Calculated properties

Within PBEsol, Bi-substituted polar orthorhombic Hf0.5Zr0.5O2 with Bi on 12.5% of cation sites and 3.12% of the O sites vacant to compensate it (cell and ions relaxed to zero stress, single Hf14Zr14Bi4O62 SQS cell) (remark: not checked against measurements) is found to have a lattice constant a of 5.317 Å, a lattice constant b of 5.090 Å and a lattice constant c of 5.114 Å. Within r²SCAN+rVV10, perovskite SrTiO3 with 3 Sr replaced by Ba in a supercell of 4 formula units (lowest arrangement found, (111) film at +2% biaxial strain, space group Pm, pseudocubic axes a ≤ b ≤ c) (remark: not checked against measurements; for one orientation of the dopants) is found to have a lattice constant a of 4.010 Å, a lattice constant b of 4.029 Å, a lattice constant c of 4.029 Å, a volume per formula unit of 65.07 Å³, a mean bond angle at the anions that join octahedra of 170.8 degrees and a largest deviation of a cell angle from 90° of 1.1 degrees. Within r2SCAN, rock salt GaN with Er on 8.33% of the cation sites (stress-free, one quasi-random Ga44Er4N48 cell) (remark: not checked against measurements) is found to have a lattice constant a of 4.287 Å. wurtzite-type ZnO with lithium substituted on 4.17% and boron on 4.17% of the cation sites (cell and ions relaxed to zero stress, single Zn44Li2B2O48 SQS cell) was studied in r²SCAN+rVV10 (remark: not checked against measurements), where its lattice constant a equals 3.188 Å and its lattice constant c equals 5.141 Å.